Calculated properties

[DFT (r2SCAN)] NbAl3 (I4/mmm), Pt on Al's site, the lowest of the inequivalent sites: Bader charge of Pt = -3.17 e, magnetic moment of Pt = 0 μB, relaxation volume = 1.5 Å³, shortest Pt-Al distance = 2.64 Å, shortest Pt-Nb distance = 2.96 Å
[r²SCAN on r²SCAN+rVV10 geometries] clean GaN(10-10) surface, Pt atom (in C8H13Pt; bonded to 4 C, and to N and Ga of the surface) of reacted Pt(MeCp)Me3 (split into C8H13Pt (on Ga and N) and CH3 (on Ga)), adsorbed at an areal density of 1.01/nm² (remark: other products may be lower): Bader charge of Pt (ground state) = 0.22 e, Bader charge of Pt (with the core hole, counting its charge) = 0.30 e, adsorbate's gain of Bader electrons with the core hole (which overstates the charge transfer) = 0.36
[r²SCAN on r²SCAN+rVV10 geometries] clean Pt(111) surface, surface Pt atom (bonded to 9 Pt, and to Cl of the adsorbate; level with the adsorbate-free surface's top heavy atom; one of 6 alike) beside the adsorbed product of the step TiCl3* → TiCl2* + Cl* (earlier: TiCl4 dissociates at its bond to Cl), adsorbed at an areal density of 0.94/nm² (remark: the program warned about the relaxation's electronic state; the product may have lower forms): Bader charge of Pt (ground state) = 0.06 e, Bader charge of Pt (with the core hole, counting its charge) = 0.10 e, range of the initial-state Pt 4f7/2 shifts over the like atoms (highest less lowest) = 0.07 eV
[DFT (r2SCAN)] NbSi2 (P6222), Pt migration by the vacancy mechanism, on Nb's site, paired with a vacancy of Nb: Bader charge of Pt (in the lowest state) = -1.16 e, magnetic moment of Pt (in the lowest state) = 0 μB, relaxation volume (in the lowest state) = -7.1 Å³, shortest Pt-Si distance (in the lowest state) = 2.56 Å, shortest Pt-Nb distance (in the lowest state) = 3.20 Å